Computed values

Within PBE0-D3(BJ)/SMD//B3LYP-D4, the aqueous cleavage of the Si-Ge bond of Si(OH)-Ge at a corner of a ten-atom cage cut from silicon and capped with H, as on a (111) face, with Si elsewhere (a cluster model of SiGe) by OH⁻ (3 further explicit waters, etchant at 1 mol/L, direct path with no adduct) (remark: this method missed its lab check) is found to have a ΔG of the reactant complex vs. separated reactants (25 °C) of -20.3 kJ/mol, a Gibbs free energy of the first transition state (Si–O formation, Si–Ge cleavage and H transfer) relative to the separated reactants at 25 °C of 48.0 kJ/mol, a relative free energy of the post-cleavage intermediate carrying a new group on its center (25 °C, sum of isolated reactants set to zero) of -8.0 kJ/mol, a G_rel of the 2nd TS (H transfer, 25 °C, reference: reactants at infinite separation) of 8.9 kJ/mol and a Gibbs free energy change from the separated reactants to the product complex at 25 °C of -47.9 kJ/mol.
the aqueous cleavage of the Hf-N bond of HfF3-NH2 (a cluster model of the oxidised surface of a nitride of Hf) by HF with H3O⁺ (3 further explicit waters, etchant at 1 mol/L, its parts already together, a path on which the metal first binds the new group) was studied in ωB97M-V/C-PCM//B3LYP-D4 (remark: this method missed its lab check; includes the metal's uptake of water; the metal may hold too few waters), where its ΔG of the reactant complex vs. separated reactants (25 °C) equals -203.4 kJ/mol, its G_rel of the Hf–F bond-forming, H-transfer transition state TS1 (25 °C, zero at separated reactants) equals -193.8 kJ/mol, its ΔG of the intermediate vs. separated reactants (bond intact, new ligand other than H2O on the metal, 25 °C) equals -222.8 kJ/mol, its free energy at 25 °C of the transition state TS2 for Hf–N cleavage with 2-fold H transfer relative to the reactants at infinite separation equals -167.4 kJ/mol and its Gibbs free energy change from the separated reactants to the product complex at 25 °C equals -281.1 kJ/mol.